Task: estimate the r2SCAN+rVV10 result for the reaction Si-O + H2O → Si-OH + H-O of one molecule with one Si-O bond in HfSiO4 in non-crystalline form (for one 1.68 Å Si–O bond selected for low product energy, attacked Si coordinated by 4 O, leaving O by 2 Si, Si–O–Si angle 130°) (remark: a learned potential made the glass; other bonds change too).
Answer: zero-point contribution to the precursor-state energy (referenced to the gas-phase molecule and pristine glass) 0.12 eV, ZPE correction to the barrier measured from the separated reactants (free gas and empty glass) 0.00 eV and ZPE(products) − ZPE(free reactant molecule) − ZPE(empty glass) 0.13 eV

Q: What does PBEsol + dilute-defect thermodynamics give for a V_Mo center in trimolybdenum silicide in #223 (remark: the same calculation in r2SCAN missed its lab check on diffusion in compounds)?
A: The effective formation energy at 300 °C in the stoichiometric crystal is 2.13 eV, the E_f^eff (300 °C, 0.2 at.% excess Mo) is 2.58 eV and the E_f^eff (300 °C, 0.2 at.% excess Si) is 1.67 eV.

Task: estimate the PBEsol ΔSCF on r2SCAN+rVV10 geometries result for a surface Hf atom (bonded to 6 O, and to N of the adsorbate; 0.8 Å below the adsorbate-free surface's top heavy atom; one of 2 alike) beside intact adsorbed HfCp(NMe2)3 on HfO2(-111) (monoclinic, clean surface) (surface coverage 0.76 nm⁻²) (remark: its lab check passed, but had no case like this; less sure for a transition metal in a compound).
Answer: Hf 4f7/2 core-level shift with respect to the substrate line -0.23 eV

Task: estimate the scalar-relativistic Hartree-Fock result for an isolated pair of neutral Ar and Hf atoms (lowest electronic state found, relative to the separate atoms) (remark: not checked against measurements; lacks spin-orbit coupling, which matters here).
Answer: E_int at R = 1 Å 147.0 eV, E_int at R = 1.1 Å 99.05 eV, E_int at R = 1.2 Å 68.32 eV, E_int at R = 1.3 Å 47.60 eV, E_int at R = 1.4 Å 33.59 eV and E_int at R = 1.5 Å 23.77 eV

Task: estimate the HSE06 on r2SCAN geometries result for an H atom (neighbours Zn at 1.77 Å (which has 4 O), Zn at 1.81 Å (5 O), Zn at 1.94 Å (4 O); nearest O at 2.25 and 2.30 Å) with the most spin in its sphere at interstitial H (charge 0; as H on metal; nearest metals Zn at 1.8 Å, Zn at 1.8 Å, Zn at 1.9 Å, Zn at 2.8 Å and In at 3.2 Å) in amorphous oxide of In and Zn in the atomic ratio 1:2 (remark: a learned potential made the glass; this form is never the stable one in HSE06).
Answer: integrated s spin density within the atom's PAW sphere 0.221 electrons

Q: What does rev-vdW-DF2 give for the surface reaction WF6(ads) + BH2(ads) → WF5(ads) + BH2F(ads) on W(110) (remark: this method puts whole depositions too far uphill; an adsorbed state has a lower form, perhaps behind a barrier)?
A: The surface reaction energy ΔE, each adsorbate in its own cell is -1.77 eV.

Task: estimate the r2SCAN + transition-state theory with r2SCAN vibrations result for Si vacancy in CaSi in Cmcm (remark: this method missed its lab check on diffusion in compounds; a lower path may exist; uses lower magnetic states in which it wasn't relaxed).
Answer: log₁₀ of the defect's own diffusivity parallel to b (cm²/s, not multiplied by defect concentration) at 300 °C -29.9

Q: What does DFT (PBEsol) give for perovskite SrTiO3:Nb,N (1 Nb_Ti + 1 N_O per 8 f.u.) (lowest-energy configuration found, zero stress, space group P1, pseudocubic axes a ≤ b ≤ c, single-domain response at 0 K and constant strain) (remark: the same calculation in r2SCAN+rVV10 missed its lab check; a very soft mode makes the permittivity uncertain along one axis; the cell is polar, so this may be a frozen ferroelectric's response; omits the quantum motion that keeps real SrTiO3 non-polar)?
A: The mean static dielectric constant ε_0 is 163, the static dielectric tensor component ε_aa is 246, the ε_b(0) is 159 and the static dielectric tensor component ε_cc is 82.8.

Q: What does rev-vdW-DF2//PBE0-D3(BJ) give for the gas-phase reaction CH3CH(CH3)NC(CH3)NC(CH3)CH3 → CH3C(CH3)NC(CH3)NH + CH3CHCH2 (remark: the same calculation in ωB97M-V missed its lab check on main-group barriers)?
A: The activation enthalpy of an individual reaction step at 298 K is 229.1 kJ/mol.

Task: estimate the RPBE//rev-vdW-DF2 result for the elementary step SiHCl* + * → SiH* + Cl* on TaSi2(10-12) with Si termination (remark: not checked against measurements).
Answer: surface reaction energy ΔE, each adsorbate in its own cell -0.28 eV

Q: What does PBEsol on HSE06 geometries give for a Cr_Si center in 4H-silicon carbide (4H polytype, charge -1, spin 3/2, on the quasi-cubic site of Si, about Cs symmetry, nucleus: Cr with 4 C at 2.00 to 2.03 Å, part of the defect and with the most spin) (remark: not checked against measurements)?
A: The C_Q(⁵³Cr) is 24.4 MHz.

Q: What does DD-PBE0 on HSE06 geometries give for a C_O center in ordered Hf0.5Zr0.5O2 in #7 (spin-1/2 center of approximate C1 symmetry in the +1 charge state, on the O site bonded to 2 Hf and 2 Zr (mean bond length 2.19 Å), polar o-phase, Hf and Zr ordered on alternate (001) planes) (remark: this charge is never the stable one)?
A: The total carbon spin population is 0.64 electrons, the total hafnium spin population is 0.10 electrons, the total oxygen spin population is 0.26 electrons and the total zirconium spin population is 0.00 electrons.

Task: estimate the r2SCAN+rVV10 result for the reaction [C4H9O3P]H* + Mo(NtBu)2(NMe2)2 → [C4H9O3P]Mo(NtBu)2(NMe2)* + HNMe2 (Mo(NtBu)2(NMe2)2 = bis(tert-butylimido)bis(dimethylamido)molybdenum) at a full inhibitor layer of butylphosphonic acid (bound by BuPO3H2 + OH* → PC4H10O3* + H2O; 3.4 per nm²), less one molecule per cell, on a-SiO2 (4.1 OH/nm²) (lateral cell area: 1.45 nm²) (remark: not checked against measurements; a chelated product may be lower; one patch of a glass that a learned potential made; the slab has a lower form).
Answer: reaction energy before product desorption, relative to the separated reactants -1.84 eV and net reaction energy with reactants and products at infinite separation -0.54 eV

Q: What does rev-vdW-DF2 give for SiH2(NHtBu)2 adsorbed on bare CoSi2(111), ending in a Si-Co-Si trilayer (molecular adsorption, coverage 0.91 nm⁻²) (remark: at best metastable, as a reacted form is lower in r2SCAN+rVV10)?
A: The shortest N(adsorbate)-Si(surface) bond length is 2.19 Å.

Q: What does CCSD(T)//ωB97X-D3(BJ) give for the homogeneous gas reaction SiH2Cl2 + SiCl3 → SiH2Cl + SiCl4 (abstraction route) (remark: the same calculation in ωB97M-V missed its lab check on activation energies)?
A: The doublet TS enthalpy relative to isolated reactants (T = 298 K) is 80.4 kJ/mol.

Task: estimate the RPBE result for the Rh adatom on Rh-terminated Pnma Rh2Si(100) (ideal cut, lowest-energy termination) (remark: the same calculation in r2SCAN missed its lab check on pure metals' adatoms; a lower path may exist).
Answer: energy barrier to migration at right angles to [010] 1.32 eV and E_f + E_m, diffusion ⊥ [010], stoichiometric, 300 °C 1.74 eV